A surface Zr atom (bonded to 6 O; 1.4 Å below the surface's top heavy atom; one of 9 alike) of ZrO₂(-111) (monoclinic, clean surface) was studied in PBEsol ΔSCF on r2SCAN+rVV10 geometries (remark: its lab check passed, but had no case like this; its calibration, in a metal, may not carry over; less sure for a transition metal in a compound), where its Zr 3d5/2 core-electron binding energy (CEBE) relative to vacuum after calibration to a single measured line equals 186.45 eV.
Within r2SCAN ΔSCF on r2SCAN+rVV10 geometries, a Zr atom (in C6H20HfN3O3Zr; bonded to 2 O and 3 N) of the adsorbed product of the step Hf-O-H* + Zr(NMe2)4 → Hf-O-Zr(NMe2)3* + HNMe2 (earlier: HfCl4 binds at O-H and loses Cl as HCl, then H2O replaces the grafted group's Cl with OH, releasing HCl (three times)) on (101) face of alpha-cristobalite SiO₂ carrying 4.9 hydroxyls per square nanometre as single silanols (surface concentration Γ = 0.61 nm⁻²) (remark: its lab check passed, but had no case like this; its calibration, in a metal, may not carry over; the product may have lower forms; less sure for a transition metal in a compound) is found to have an E_B(Zr 3d5/2) (adsorbate-free surface E_vac = 0, calibrated to one experimental line) of 185.92 eV.